First-principles data

When a Ta atom (bonded to 5 Cl, and to F of the surface) of intact adsorbed TaCl5 on amorphous HfO2 with 6.7 F per nm² (coverage 0.84 per nm²) is calculated with r²SCAN+rVV10 (remark: one small patch, and a learned potential made the glass; the surface is metastable, as it has a lower form), the shortest bond length Ta-Cl is 2.25 Å, the longest bond length Ta-Cl is 2.45 Å, the bond length Ta-F (to the surface) is 2.04 Å and the height above the adsorbate-free surface's top heavy atom is 0.0 Å.